Simulation summary

GGA-PBEsol predicts that Sr2Ga3Al (Cm) has a phonon-limited resistivity at 300 K of 30.3 μΩ cm.
revTPSS gives Ge2As2S5 (P-3m1) a calculated band gap of 0.60 eV.
GGA-PBEsol predicts that Cs2KNa3F6 (C2) has an elastic Debye temperature of 243.3 K.
r2SCAN meta-GGA predicts that CuAsS (P-3m1) (-2.4% equibiaxial strain in (10-10)) has a lowest optical phonon at the zone centre (negative if imaginary) of 52.94 cm⁻¹.
DFT-LDA predicts that Ge3Pb5 (R3m) (remark: without LO-TO splitting) has a highest zone-center phonon of 204 cm⁻¹.
MACE-MPA-0 (machine-learned potential) gives RuB2 (Pmmn) a lowest optical phonon at the zone centre (negative if imaginary) of 148.4 cm⁻¹.
PET-OMat-S (machine-learned potential) gives MgCdHgTe3 (P3m1) a shear modulus (Hill average) of 12.71 GPa, a Young's modulus (Hill average) of 33.91 GPa, an elastic constant C11 of 55.51 GPa, an elastic constant C12 of 26.16 GPa, an elastic constant C13 of 21.69 GPa and an elastic constant C33 of 56.80 GPa.
r2SCAN meta-GGA gives TiRhAl2 (P-6m2) a bulk modulus of 140 GPa.
DFT-LDA predicts that ScGaZnO4 (R3m) (+1.5% biaxial strain in the (0001) plane) has a volume of 11.2 Å³ per atom.
G0W0+BSE predicts that SnGeO4 (I-4m2) (-1.6% biaxial strain in the (001) plane) has a refractive index at 589 nm with excitons of 1.925.
HSE06 hybrid DFT predicts that ordered Ga0.5Al0.5N (I-42d) (+1.6% equibiaxial strain in (100)) has a calculated band gap of 4.06 eV.
HSE06 hybrid DFT gives ZrTiAu (I4mm) an elastic Debye temperature of 315.1 K.
GGA-PBEsol gives MgAgSn2 (P4/mmm) an elastic Debye temperature of 161.6 K.
GGA-PBEsol predicts that Fe5As (Cmmm) has a lattice constant a of 2.913 Å, a lattice constant b of 11.84 Å, a lattice constant c of 3.893 Å, a density of 8.757 g/cm³ and a mean distance to the nearest neighbour of 2.427 Å.
PBEsol+D3(BJ) predicts that ordered In0.5Ga0.5N (P-4m2) (at 10 GPa) has a volume of 12.6 Å³ per atom.
PET-OMat-S (machine-learned potential) gives FeZr2 (I4/mcm) a highest zone-centre vibration of the computed cell of 227.0 cm⁻¹.